- hydrogen interstitial (H_i) in amorphous In-Si oxide with In:Si = 5:1, EF = E_CBM, μ = ½E(H2): r2SCAN (remark: a learned potential made the glass; the activation energy is too high, to judge by measurements on In-Ga-Zn oxides) std. dev. over samples of the combined lowest formation energy and long-range migration barrier, charge +1 0.13 eV